* Hf₄C₂Te in R3̄m, no. 166: r²SCAN CIELAB lightness 69, colour parameter a* 5, CIELAB b* 7, C* (CIELAB color) 9
* intermetallic Y₄AgZn₃ in P4/mmm, no. 123: r²SCAN CIELAB lightness 74, colour parameter a* 1, CIELAB b* 3, C* (CIELAB color) 3
* Ag9InGa2 in P4/mmm: r²SCAN CIELAB lightness 95, colour parameter a* -5, CIELAB b* 15, C* (CIELAB color) 16
* holmium aluminum germanide HoAlGe in Cmcm, no. 63: r²SCAN CIELAB lightness 77, colour parameter a* 3, CIELAB b* -1, C* (CIELAB color) 3
* MgRh5 in Cmmm: r²SCAN CIELAB lightness 89, colour parameter a* 0.00, CIELAB b* 1, C* (CIELAB color) 1
* intermetallic Ca₂Cu₄AgGa₃ in P4̄m2, no. 115: r²SCAN CIELAB lightness 89, colour parameter a* -2, CIELAB b* 8, C* (CIELAB color) 8
* VGe2 in I4/mcm: r²SCAN CIELAB lightness 78, colour parameter a* 1, CIELAB b* 1, C* (CIELAB color) 2
* intermetallic Cu₆AgSn in P6̄m2, no. 187: r²SCAN CIELAB lightness 86, colour parameter a* 6, CIELAB b* 8, C* (CIELAB color) 10